DFT results

GGA-PBEsol run on ordered Ga₀.₃₇₅Al₀.₆₂₅P₀.₇₅As₀.₂₅ in Pm, no. 6, neutral V(Al) (site 2 of 5), 32-atom supercell, referenced to the pure elements finished: E_f = 4.80 eV
r²SCAN+SOC run on Ru4Zn2SnGe in P4/mmm, neutral Ge-on-Zn antisite (8-fold site), 32-atom cell, from the pure elements (remark: doubtful: it includes the strain energy of another functional's geometry) finished: E_f = -0.67 eV
SevenNet-l3i5 (machine-learned potential) run on double perovskite MgLa₂GeO₆, neutral V(La), 30-atom supercell, referenced to the pure elements finished: E_f = 11.85 eV
rev-vdW-DF2 run on ordered Cd₀.₁₂₅Zn₀.₈₇₅O in P3m1, no. 156, neutral Oᵢ, 48-atom supercell, referenced to the pure elements (remark: doubtful: it includes the strain energy of another functional's geometry) finished: E_f = 1.46 eV